Computed values

NaCuHgSnS4 (I-4) / DFT-r2SCAN / density: 4.647 g/cm³ / mean distance to the nearest neighbour: 2.401 Å / lattice constant a: 5.794 Å / lattice constant c: 11.37 Å / mean distance from the Na site to its 4 nearest neighbours: 2.672 Å